DFT results

DFT (PBE) predicts that LaMgPd (P-62m, #189) has a total magnetic moment per atom of 0.00 μB per atom.
HSEsol gives TlLaS2 (R-3m, #166) a total magnetic moment per atom of 0.00 μB per atom.
r2SCAN meta-GGA gives Sc2Ni3Si (P63/mmc, #194) a total magnetic moment per atom of 0.00 μB per atom.
r2SCAN+rVV10 predicts that CuBr2 (I-42d, #122) has a total magnetic moment per atom of 0.00 μB per atom.
r2SCAN meta-GGA predicts that SrCaInN (Cmcm, #63) has a total magnetic moment per atom of 0.00 μB per atom.
r2SCAN+rVV10 gives KMg(OH)3 (R3, #146) a total magnetic moment per atom of 0.00 μB per atom.
r2SCAN+rVV10 gives ZrNI (P21/c, #14) a total magnetic moment per atom of 0.00 μB per atom.
r2SCAN meta-GGA gives Li4CuCl5 (P2/c, #13) a total magnetic moment per atom of 0.00 μB per atom.